Calculated properties

r2SCAN-D4/SMD//B3LYP-D4 predicts that the breaking of the Si-N bond by F⁻(aq) in silicon nitride modeled as the cluster Si(NH2)F2-N(SiH3)2 (associative pathway, 3 additional explicit waters, etchant concentration 1 mol/L) (remark: this method missed its lab check) has a ΔG of the reactant complex vs. separated reactants (25 °C) of 23.4 kJ mol⁻¹, a Gibbs free energy of the first transition state (Si-F bond formation) relative to the separated reactants at 25 °C of 39.4 kJ mol⁻¹, a free energy of intermediate 1 (adduct) at 25 °C with respect to the separated reactants of -16.0 kJ mol⁻¹, a Gibbs free energy of TS2 (Si–O bond formation and 2 H transfers) relative to the separated reactants at 25 °C of 31.6 kJ mol⁻¹, a free energy of intermediate 2 (an adduct) with respect to the isolated reactants at 25 °C of -44.1 kJ mol⁻¹ and a relative Gibbs energy of intermediate 3 (adduct, 25 °C, separated reactants = 0) of 13.7 kJ mol⁻¹.

ωB97M-V/SMD//B3LYP-D4 predicts that the aqueous cleavage of the In-O bond of In(OH)2(H2O)-OZn(OH)(H2O)2 (a cluster model of an oxide of In, Ga, Zn or Sn, such as IGZO or ITO) by HF with H3O⁺ (extra explicit H2O: 3, etchant: 1 mol/L, preassociated, pathway: metal binds incoming ligand first) (remark: this method missed its lab check; includes the metal's uptake of water; the metal may hold too few waters; forms with a further bridge, which can be much lower, were left out) has a ΔG of the reactant complex vs. separated reactants (25 °C) of -106.2 kJ mol⁻¹, a Gibbs free energy of the first transition state (In-F bond formation) relative to the separated reactants at 25 °C of -75.7 kJ mol⁻¹, a Gibbs free energy of the first intermediate (bond intact, new non-water ligand on the metal) relative to the separated reactants at 25 °C of -110.5 kJ mol⁻¹, a Gibbs energy ΔG at 25 °C of transition state 2 (2 hydrogen transfers) referenced to infinitely separated reactants of -66.1 kJ mol⁻¹, a G_rel of intermediate 2 after coordination of a new non-water ligand to the metal and before bond cleavage (25 °C, reference: separated reactants) of -68.8 kJ mol⁻¹ and a ΔGPC relative to isolated reactants (T = 25 °C) of -86.0 kJ mol⁻¹.

PBE0-D3(BJ)/SMD//B3LYP-D4 gives the aqueous oxidation of the Ge-Ge bond of Ge(GeH3)3-GeH3 (a cluster model of germanium) by peracetic acid (3 further explicit waters, etchant at 1 mol/L, one-step oxidation) (remark: this method missed its lab check) a ΔG of the reactant complex vs. separated reactants (25 °C) of 23.8 kJ mol⁻¹, a Gibbs energy of the transition state relative to the separated reactants (2 Ge-O bonds form, Ge-Ge breaks and O-O breaks, 25 °C) of 130.0 kJ/mol and a ΔGPC relative to isolated reactants (T = 25 °C) of -304.0 kJ mol⁻¹.

ωB97M-V/C-PCM//B3LYP-D4 predicts that aqueous Ge-H hydrolysis of the SiGe model cluster Ge(SiH3)3-H by H2O (direct mechanism in pure water, no adduct, 3 extra explicit H2O) (remark: this method missed its lab check) has a ΔG of the reactant complex vs. separated reactants (25 °C) of 26.7 kJ mol⁻¹, a Gibbs energy of activation Δ‡G from separated reactants (germanium–oxygen bond formation, germanium–hydrogen bond cleavage and hydrogen transfer, T = 25 °C) of 219.5 kJ mol⁻¹ and a ΔGPC relative to isolated reactants (T = 25 °C) of 38.5 kJ mol⁻¹.

r2SCAN-D4/SMD//B3LYP-D4 gives the aqueous cleavage of the Si-Ge bond of Si(GeH3)(OH)2-GeH3 (a cluster model of SiGe) by OH⁻ with N(CH3)4⁺ (3 further explicit waters, etchant at 1 mol/L, its parts already together, associative path) (remark: this method missed its lab check) a ΔG of the reactant complex vs. separated reactants (25 °C) of -26.5 kJ mol⁻¹, a Gibbs free energy of the first transition state (Si-O bond formation) relative to the separated reactants at 25 °C of 26.0 kJ mol⁻¹, a free energy of intermediate 1 (adduct) at 25 °C with respect to the separated reactants of -9.1 kJ mol⁻¹, a Gibbs energy of the Si–Ge cleavage transition state (TS2) at 25 °C measured from the reactants at infinite separation of -2.5 kJ mol⁻¹, a second-intermediate free energy referenced to the free reactants (bond broken, entering group bonded to the centre, 25 °C) of -51.4 kJ mol⁻¹ and a free energy of the H-transfer transition state TS3 relative to the isolated reactants at 25 °C of -47.7 kJ mol⁻¹.

PBE0-D3(BJ)/SMD//B3LYP-D4 predicts that Si–O bond cleavage in SiF3-OSiF3 (a cluster model of SiO2) by HF together with H3O⁺ in aqueous solution (3 more waters included explicitly, 1 mol dm⁻³ etchant with its components already associated, proceeds associatively) (remark: this method missed its lab check) has a ΔG of the reactant complex vs. separated reactants (25 °C) of 39.3 kJ mol⁻¹, a free energy of intermediate 1 (adduct) at 25 °C with respect to the separated reactants of 23.1 kJ mol⁻¹, a G(TS2) − ΣG(isolated reactants) for the Si–O bond-forming step at 25 °C of 37.2 kJ mol⁻¹, a free energy of intermediate 2 (an adduct) with respect to the isolated reactants at 25 °C of 32.0 kJ mol⁻¹, a free energy of the H-transfer transition state TS3 relative to the isolated reactants at 25 °C of 46.1 kJ mol⁻¹ and a relative Gibbs energy of intermediate 3 (adduct, 25 °C, separated reactants = 0) of 38.8 kJ mol⁻¹.

PBE0-D3(BJ)/SMD//B3LYP-D4 predicts that the aqueous cleavage of the B-O bond of B(OH)2-OSi(OH)3 (a cluster model of borosilicate glass) by water (helped by NH4⁺) (associative pathway, 3 additional explicit waters, etchant concentration 1 mol/L) (remark: this method missed its lab check) has a ΔG of the reactant complex vs. separated reactants (25 °C) of 11.7 kJ mol⁻¹, a Gibbs free energy of the first transition state (B-O bond formation) relative to the separated reactants at 25 °C of 45.5 kJ mol⁻¹, a free energy of intermediate 1 (adduct) at 25 °C with respect to the separated reactants of 36.8 kJ mol⁻¹, a free energy of intermediate 2 (an adduct) with respect to the isolated reactants at 25 °C of 47.6 kJ mol⁻¹, a TS3 free energy vs. free reactants (H transfer with B-O bond rupture, 25 °C) of 56.8 kJ mol⁻¹ and a ΔGPC relative to isolated reactants (T = 25 °C) of 13.6 kJ mol⁻¹.

LC-ωPBE-D3(BJ)/SMD//B3LYP-D4 gives Ga–As oxidation by Br2(aq) in GaAs modeled as the GaCl2(H2O)-AsH2 cluster (3 additional explicit water molecules, 1 M etchant, stepwise oxidation) (remark: this method missed its lab check; includes the metal's uptake of water; the metal may hold too few waters) a ΔG of the reactant complex vs. separated reactants (25 °C) of 0.6 kJ mol⁻¹, a Gibbs energy of the first transition state relative to the separated reactants (As-Br forms and Br-Br breaks, 25 °C) of 0.9 kJ/mol, a Gibbs energy of the first intermediate relative to the separated reactants (with the bond whole and no new group other than water on the metal after the oxidant has split, 25 °C) of -141.2 kJ/mol, a Gibbs energy of the second transition state relative to the separated reactants (As-O forms, As-Br breaks and H transfer, 25 °C) of -23.0 kJ/mol, a Gibbs energy of the second intermediate relative to the separated reactants (with the bond whole and no new group other than water on the metal after the oxidant has split, 25 °C) of -145.3 kJ/mol and a Gibbs energy of the third intermediate relative to the separated reactants (with the bond whole and no new group other than water on the metal after the oxidant has split, 25 °C) of -148.3 kJ/mol.

ωB97M-V/C-PCM//B3LYP-D4 predicts that Ge–O bond cleavage in GeCl(OH)2-OGeH3 (a cluster model of GeO2) by HF2⁻ in aqueous solution (associative pathway, 3 additional explicit waters, etchant concentration 1 mol/L) (remark: this method missed its lab check) has a ΔG of the reactant complex vs. separated reactants (25 °C) of 8.3 kJ mol⁻¹, a Gibbs free energy of the first transition state (Ge-F bond formation) relative to the separated reactants at 25 °C of 18.9 kJ mol⁻¹, a free energy of intermediate 1 (adduct) at 25 °C with respect to the separated reactants of -11.6 kJ mol⁻¹, a ΔG(separated reactants → TS2) at 25 °C (H transfer) of 15.9 kJ mol⁻¹, a free energy of intermediate 2 (an adduct) with respect to the isolated reactants at 25 °C of 14.3 kJ mol⁻¹ and a ΔG‡ for Ge-O bond cleavage via TS3 measured from the separated reactants at 25 °C of 32.0 kJ mol⁻¹.

ωB97M-V/C-PCM//B3LYP-D4 gives the aqueous cleavage of the Si-O bond of Si(OSiH3)F2-OSiH3 (a cluster model of SiO2) by acid hydrolysis with H3O⁺ (3 further explicit waters, etchant at 1 mol/L, associative path) (remark: this method missed its lab check; probably too high, as the hydronium must stay beside the bond) a ΔG of the reactant complex vs. separated reactants (25 °C) of 48.8 kJ mol⁻¹, a Gibbs free energy of the first transition state (Si-O bond formation) relative to the separated reactants at 25 °C of 82.7 kJ mol⁻¹, a free energy of intermediate 1 (adduct) at 25 °C with respect to the separated reactants of 84.8 kJ mol⁻¹, a ΔG(separated reactants → TS2) at 25 °C (H transfer) of 89.7 kJ mol⁻¹, a free energy of intermediate 2 (an adduct) with respect to the isolated reactants at 25 °C of 85.0 kJ mol⁻¹ and a relative Gibbs energy of intermediate 3 (adduct, 25 °C, separated reactants = 0) of 84.4 kJ mol⁻¹.

ωB97M-V/C-PCM//B3LYP-D4 gives Si-H bond cleavage in Si(GeH3)2F-H (SiGe cluster model) by aqueous HF (associative pathway, 3 additional explicit waters, etchant concentration 1 mol/L) (remark: this method missed its lab check) a ΔG of the reactant complex vs. separated reactants (25 °C) of 34.0 kJ mol⁻¹, a first transition-state free energy with respect to infinitely separated reactants (silicon–fluorine bond formation and hydrogen transfer, 25 °C) of 37.7 kJ mol⁻¹, a G(adduct intermediate) − G(separated reactants) at 25 °C of 42.5 kJ mol⁻¹, a G(TS2) − G(separated reactants) for the Si–H bond-breaking and H-transfer step at 25 °C of 71.7 kJ mol⁻¹ and a ΔGPC relative to isolated reactants (T = 25 °C) of -63.2 kJ mol⁻¹.

DLPNO-CCSD(T)/CBS//B3LYP-D4 plus ωB97M-V/SMD solvation gives the acid hydrolysis of the Si–C bond in Si(OH)3-CH2SiH3 (a cluster model of SiC or SiCO) by H3O⁺ in aqueous solution (no further explicit waters, etchant at 1 mol/L, direct path with no adduct) (remark: this method missed its lab check; with so few waters the separated reactants lie too high, so the etchant seems too reactive) a ΔG of the reactant complex vs. separated reactants (25 °C) of -0.4 kJ mol⁻¹, a ΔG(TS1) vs. separated reactants (H transfer, 25 °C) of 128.6 kJ mol⁻¹, a ΔG (separated reactants → intermediate, bond uncleaved, T = 25 °C) of 88.6 kJ mol⁻¹, a Gibbs energy of the second transition state relative to the separated reactants (Si-O forms and Si-C breaks, 25 °C) of 98.0 kJ/mol and a ΔGPC relative to isolated reactants (T = 25 °C) of -28.5 kJ mol⁻¹.

PBE0-D3(BJ)/SMD//B3LYP-D4 gives the aqueous cleavage of the Si-N bond of Si(OH)2-NH in the ring Si(OH)2NH(SiH2NH)3 (a cluster model of silicon nitride) by HF (3 further explicit waters, etchant at 1 mol/L, associative path) (remark: this method missed its lab check) a ΔG of the reactant complex vs. separated reactants (25 °C) of 22.3 kJ mol⁻¹, a Gibbs free energy of the first transition state (Si-F bond formation) relative to the separated reactants at 25 °C of 50.1 kJ mol⁻¹, a free energy of intermediate 1 (adduct) at 25 °C with respect to the separated reactants of 8.1 kJ mol⁻¹, a free energy of intermediate 2 (an adduct) with respect to the isolated reactants at 25 °C of 5.8 kJ mol⁻¹, a Gibbs energy of the Si–N cleavage transition state (TS2) at 25 °C measured from the reactants at infinite separation of 16.1 kJ mol⁻¹ and a ΔGPC relative to isolated reactants (T = 25 °C) of -34.1 kJ mol⁻¹.

ωB97M-V/SMD//B3LYP-D4 gives the aqueous cleavage of the Si-H bond of SiH(SiH3)2-H (a cluster model of silicon) by water (helped by HF) (3 further explicit waters, etchant at 1 mol/L, associative path) (remark: this method missed its lab check) a ΔG of the reactant complex vs. separated reactants (25 °C) of 31.5 kJ mol⁻¹, a first transition-state free energy with respect to infinitely separated reactants (silicon–oxygen bond formation and hydrogen transfer, 25 °C) of 134.3 kJ mol⁻¹, a G(adduct intermediate) − G(separated reactants) at 25 °C of 128.7 kJ mol⁻¹ and a ΔGPC relative to isolated reactants (T = 25 °C) of -16.2 kJ mol⁻¹.

PBE0-D3(BJ)/SMD//B3LYP-D4 gives the aqueous cleavage of the Al-O bond of Al(OH)2(H2O)-OSi(OH)3 (a cluster model of a silicate of Al) by H2PO4⁻ (3 further explicit waters, etchant at 1 mol/L, a path on which the metal first binds the new group) (remark: this method missed its lab check; includes the metal's uptake of water; the metal may hold too few waters; forms with a further bridge, which can be much lower, were left out) a ΔG of the reactant complex vs. separated reactants (25 °C) of -37.9 kJ mol⁻¹, a first transition-state free energy with respect to infinitely separated reactants (aluminum–oxygen bond formation and hydrogen transfer, 25 °C) of -7.8 kJ mol⁻¹, a Gibbs free energy of the first intermediate (bond intact, new non-water ligand on the metal) relative to the separated reactants at 25 °C of -66.6 kJ mol⁻¹, a G_rel of intermediate 2 after coordination of a new non-water ligand to the metal and before bond cleavage (25 °C, reference: separated reactants) of -26.9 kJ mol⁻¹, a ΔG‡ for Al-O bond cleavage via TS3 measured from the separated reactants at 25 °C of -18.6 kJ mol⁻¹ and a ΔGPC relative to isolated reactants (T = 25 °C) of -48.4 kJ mol⁻¹.

LC-ωPBE-D3(BJ)/SMD//B3LYP-D4 gives the aqueous-phase reaction of H2O with Si(OH)2F-SiH3 (Si cluster model) that breaks the Si-Si bond (microsolvated by 3 additional waters, in pure water, associative channel) (remark: this method missed its lab check) a ΔG of the reactant complex vs. separated reactants (25 °C) of 9.5 kJ mol⁻¹, a first transition-state free energy with respect to infinitely separated reactants (silicon–oxygen bond formation and hydrogen transfer, 25 °C) of 54.8 kJ mol⁻¹, a G(adduct intermediate) − G(separated reactants) at 25 °C of 50.4 kJ mol⁻¹, a ΔG(TS2) vs. separated reactants (Si–Si cleavage, 3 H transfers, 25 °C) of 99.8 kJ mol⁻¹ and a ΔGPC relative to isolated reactants (T = 25 °C) of -96.6 kJ mol⁻¹.

ωB97M-V/SMD//B3LYP-D4 gives the reaction of SiH3-OH with HF in water that breaks the Si-O bond (associative pathway, 3 additional explicit waters, etchant concentration 1 mol/L) (remark: this method missed its lab check) a ΔG of the reactant complex vs. separated reactants (25 °C) of 17.7 kJ mol⁻¹, a free energy of intermediate 1 (adduct) at 25 °C with respect to the separated reactants of 54.6 kJ mol⁻¹, a free energy of intermediate 2 (an adduct) with respect to the isolated reactants at 25 °C of 7.7 kJ mol⁻¹ and a ΔGPC relative to isolated reactants (T = 25 °C) of 6.6 kJ mol⁻¹.

ωB97M-V/SMD//B3LYP-D4 gives the aqueous cleavage of the Si-O bond of Si(OSiH3)2(OH)-OSiH3 (a cluster model of SiO2) by H3PO4 with H3O⁺ (3 further explicit waters, etchant at 1 mol/L, its parts already together, associative path) (remark: this method missed its lab check) a ΔG of the reactant complex vs. separated reactants (25 °C) of 24.9 kJ mol⁻¹, a Gibbs free energy of the first transition state (Si-O bond formation) relative to the separated reactants at 25 °C of 52.3 kJ mol⁻¹, a free energy of intermediate 1 (adduct) at 25 °C with respect to the separated reactants of 46.4 kJ mol⁻¹, a ΔG(separated reactants → TS2) at 25 °C (H transfer) of 70.5 kJ mol⁻¹, a free energy of intermediate 2 (an adduct) with respect to the isolated reactants at 25 °C of 64.7 kJ mol⁻¹ and a relative Gibbs energy of intermediate 3 (adduct, 25 °C, separated reactants = 0) of 61.5 kJ mol⁻¹.

PBE0-D3(BJ)/SMD//B3LYP-D4 gives Si-Si cleavage by aqueous HF/HCl in silicon modeled as the Si(SiH3)(OH)2-SiH3 cluster (3 more waters included explicitly, 1 mol dm⁻³ etchant with its components already associated, proceeds associatively) (remark: this method missed its lab check) a ΔG of the reactant complex vs. separated reactants (25 °C) of 13.5 kJ mol⁻¹, a first transition-state free energy with respect to infinitely separated reactants (silicon–fluorine bond formation and hydrogen transfer, 25 °C) of 71.0 kJ mol⁻¹, a G(adduct intermediate) − G(separated reactants) at 25 °C of 63.3 kJ mol⁻¹, a ΔG(TS2) vs. separated reactants (Si–Si cleavage, 2 H transfers, 25 °C) of 92.0 kJ mol⁻¹ and a ΔGPC relative to isolated reactants (T = 25 °C) of -90.3 kJ mol⁻¹.

ωB97M-V/C-PCM//B3LYP-D4 gives Sc–O bond cleavage in ScF2(H2O)-OSc(OH)2(H2O) (a cluster model of Sc2O3) by HF in aqueous solution (with 3 extra explicit water molecules and 1 M etchant, route where the new group first attaches to the metal) (remark: this method missed its lab check; includes the metal's uptake of water; the metal may hold too few waters; forms with a further bridge, which can be much lower, were left out) a ΔG of the reactant complex vs. separated reactants (25 °C) of -84.6 kJ mol⁻¹, a Gibbs free energy of the first transition state (Sc-F bond formation) relative to the separated reactants at 25 °C of -74.0 kJ mol⁻¹, a relative free energy of the pre-cleavage intermediate carrying a new non-aqua ligand on the metal (25 °C, sum of isolated reactants set to zero) of -149.6 kJ mol⁻¹ and a ΔGPC relative to isolated reactants (T = 25 °C) of -85.6 kJ mol⁻¹.

ωB97M-V/SMD//B3LYP-D4 gives the aqueous In(OH)2(H2O)-OIn(OH)2(H2O) + Cl⁻ reaction (In–O cleavage, In2O3 cluster model) (with 3 extra explicit water molecules and 1 M etchant, route where the new group first attaches to the metal) (remark: this method missed its lab check; includes the metal's uptake of water; the metal may hold too few waters; forms with a further bridge, which can be much lower, were left out) a ΔG of the reactant complex vs. separated reactants (25 °C) of -28.0 kJ mol⁻¹, a Gibbs free energy of the first transition state (In-Cl bond formation) relative to the separated reactants at 25 °C of -18.8 kJ mol⁻¹, a relative free energy of the pre-cleavage intermediate carrying a new non-aqua ligand on the metal (25 °C, sum of isolated reactants set to zero) of -50.8 kJ mol⁻¹, a Gibbs energy of the In–O cleavage transition state (TS2) at 25 °C measured from the reactants at infinite separation of -2.9 kJ mol⁻¹ and a ΔGPC relative to isolated reactants (T = 25 °C) of -10.2 kJ mol⁻¹.

PBE0-D3(BJ)/SMD//B3LYP-D4 predicts that Ge–Sn bond cleavage in GeF3-SnH3 (a cluster model of GeSn) by HF in aqueous solution (associative pathway, 3 additional explicit waters, etchant concentration 1 mol/L) (remark: this method missed its lab check) has a ΔG of the reactant complex vs. separated reactants (25 °C) of 32.0 kJ mol⁻¹, a free energy of intermediate 1 (adduct) at 25 °C with respect to the separated reactants of 33.5 kJ mol⁻¹, a ΔG_TS2 (Ge-F bond forming + H transfer, T = 25 °C, relative to the free reactants) of 81.0 kJ mol⁻¹, a free energy of intermediate 2 (an adduct) with respect to the isolated reactants at 25 °C of 61.0 kJ mol⁻¹, a ΔG‡ for Ge-Sn bond cleavage via TS3 measured from the separated reactants at 25 °C of 182.9 kJ mol⁻¹ and a ΔG(isolated reactants → IM3) at 25 °C (bond broken and new group on the center in IM3) of 167.3 kJ mol⁻¹.

LC-ωPBE-D3(BJ)/SMD//B3LYP-D4 gives the aqueous cleavage of the Si-O bond of Si(OH)3-OAl(OH)3⁻ (a cluster model of a silicate of Al) by HF with H3O⁺ (3 more waters included explicitly, 1 mol dm⁻³ etchant with its components already associated, proceeds associatively) (remark: this method missed its lab check; includes the metal's uptake of water; the metal may hold too few waters; forms with a further bridge, which can be much lower, were left out) a ΔG of the reactant complex vs. separated reactants (25 °C) of -41.7 kJ mol⁻¹, a Gibbs free energy of the first transition state (Si-F bond formation) relative to the separated reactants at 25 °C of 14.6 kJ mol⁻¹, a free energy of intermediate 1 (adduct) at 25 °C with respect to the separated reactants of 1.8 kJ mol⁻¹, a free energy of intermediate 2 (an adduct) with respect to the isolated reactants at 25 °C of -15.0 kJ mol⁻¹, a free energy of the H-transfer transition state TS3 relative to the isolated reactants at 25 °C of 2.0 kJ mol⁻¹ and a relative Gibbs energy of intermediate 3 (adduct, 25 °C, separated reactants = 0) of -2.0 kJ mol⁻¹.

LC-ωPBE-D3(BJ)/SMD//B3LYP-D4 gives Si–C bond cleavage by aqueous HF2⁻ in the low-k organosilicate cluster model Si(CH3)3-CH3 (1 M etchant, +3 explicit H2O, direct reaction, no adduct formed) (remark: this method missed its lab check) a ΔG of the reactant complex vs. separated reactants (25 °C) of 31.3 kJ mol⁻¹, a Gibbs energy of the transition state relative to the separated reactants (Si-F forms, Si-C breaks and H transfer, 25 °C) of 185.4 kJ/mol and a ΔGPC relative to isolated reactants (T = 25 °C) of -60.9 kJ mol⁻¹.